DFT-r2SCAN predicts that an O vacancy with 2 La in place of 2 Hf beside it near the interface of amorphous HfO2 on amorphous SiO2 (2.7 Å into the amorphous HfO2 from interface 1) (remark: one site in one model; includes a wider rearrangement of the stack; a lower structure may be missing; not checked against measurements) has a passivation reaction energy (negative if exothermic) exchanging atoms with double hcp La and hcp Hf (Fermi level at mid-gap of amorphous HfO2) of -0.96 eV.

DFT-HSE06 predicts that N_O defect near the interface between amorphous Al2O3 and the amorphous InGa3Zn2O8 beneath it (at a depth of 2.5 Å in amorphous InGa3Zn2O8 from interface 1) (remark: one site in one model; a metastable level; the glass itself may hold the carrier; includes a wider rearrangement of the stack; an unsure charge correction; this method missed its lab check) has a +5/+4 CTL referenced to the VBM of amorphous InGa3Zn2O8 of 2.81 eV, a +4/+3 CTL referenced to the VBM of amorphous InGa3Zn2O8 of 2.39 eV, a +3/+2 CTL referenced to the VBM of amorphous InGa3Zn2O8 of 1.98 eV and a +2/+1 CTL referenced to the VBM of amorphous InGa3Zn2O8 of 2.47 eV.

DFT (LDA) predicts that t-Hf0.25Zr0.75O2:Mg (P42/nmc) with 3.12% Mg on the cation sublattice and 1.56% charge-compensating V_O on the O sublattice (stress-free, Zr24Hf7MgO63 SQS supercell, one configuration) (remark: not checked against measurements) has a mean optical dielectric constant of 5.43.

DFT-r2SCAN predicts that Au_i at the core of the undissociated screw dislocation in elemental silicon (Fd-3m, no. 227) (Burgers vector 1/2⟨110⟩, line along ⟨110⟩, core structure: glide set, reconstructed with a double period, one defect per 15.4 Å of line) has a shortest interatomic distance to Au at the core in charge state +1 of 2.40 Å, a q_Löwdin(Au) at the dislocation core, defect charge q = +1 of 0.56 e, a distance r from the core center, most stable site, charge state +1 of 0.5 Å and a Voronoi excess volume, before segregation, of its most favourable core site at charge +1 of 4.7 %.